Simulation summary

At the hybrid DFT (HSE06) level, substitutional chlorine on the oxygen site in a-Al42.86O42.86N14.29 (average over sites) (remark: this method failed its lab check in oxides; a learned potential made the glass; only 1 of 6 sites gave a value) shows an Anderson effective correlation energy U for the 0 charge state of -0.37 eV. According to hybrid DFT (HSE06), substitutional platinum on the silicon site in a-Si42.86N57.14 (average over sites) (remark: this method failed its lab check in oxides; a learned potential made the glass) has an acceptor ionization energy (0/−) of 1.20 eV, an acceptor level (0/−) below Ec of 3.01 eV, a double acceptor level (−/2−) above Ev of 1.67 eV, a double acceptor level (−/2−) below Ec of 2.53 eV, a triple acceptor level (2−/3−) above Ev of 3.14 eV and a triple acceptor level (2−/3−) below Ec of 1.07 eV. At the r2SCAN+rVV10 level, a-Ge30As21Se49 (remark: a learned potential made the glass) shows an optical relative permittivity ε_opt of 9.29 and an εs of 13.0. At the r2SCAN+rVV10 level, amorphous Si65N35 at 2.564 g/cm³ (remark: a learned potential made the glass) shows an E of 163.578 GPa, an average coordination number of 3.637, a mean nearest-neighbour bond distance of 2.017 angstrom, a formation energy E_f of -0.490 eV atom⁻¹ and a P of -2.502 GPa.